Calculated properties

Q: What does r2SCAN give for a V<sub>Mn</sub><sup>0</sup> center (site 1 of 3) in monoclinic CrMn<sub>4</sub>O<sub>8</sub> (C2/m, monoclinic) (26-atom supercell, referenced to the pure elements) (remark: not the ground state)?
A: The energy of formation is 4.27 eV.

Task: estimate the HSE06 result for the (101) surface of Sc4ZrRh5 (P4/mmm) (12.4 Å film).
Answer: vacuum work function 3.39 eV

Task: estimate the HISS result for tetragonal Nb<sub>2</sub>RuTa<sub>2</sub> (I4/mmm, tetragonal).
Answer: calculated E<sub>g</sub> 0.00 eV

Q: What does r2SCAN give for a Se<sub>i</sub><sup>0</sup> center in hexagonal SeTeTlY (P-6m2, hexagonal) (32-atom supercell, referenced to the pure elements)?
A: The energy of formation is 0.45 eV.

Task: estimate the r2SCANh result for monoclinic Ag<sub>2</sub>Cd<sub>4</sub>ClS<sub>7</sub>Tl<sub>2</sub> (Cm, monoclinic) (distant pair).
Answer: calculated largest energy gap near the Fermi level 0.761 eV and calculated E<sub>gap</sub> (HOMO-LUMO) 0.648 eV

Q: What does HSE06 give for a V<sub>Ba</sub><sup>0</sup> center (3-fold site) in monoclinic Ba<sub>3</sub>Bi<sub>4</sub>Sc<sub>2</sub> (C2/m, monoclinic) (27-atom supercell, referenced to the pure elements) (remark: doubtful: it includes the strain energy of another functional's geometry)?
A: The energy of formation is 4.22 eV.

Measurements on NiSe (phase not stated) find a formation enthalpy of -14.1 kcal/mol, or -0.306 eV/atom (298 K).
Q: What does LDA give for hexagonal nickel selenide (NiSe) (P6<sub>3</sub>/m, hexagonal) (remark: doubtful: it includes the strain energy of another functional's geometry)?
A: The formation energy per atom is -0.25 eV/atom.

Task: estimate the PBEsol result for a (010)-oriented surface of monoclinic Al<sub>4</sub>CoNi<sub>4</sub>Ti (Cm, monoclinic) (6.1 Å thick film).
Answer: specific surface energy 1.93 J m-2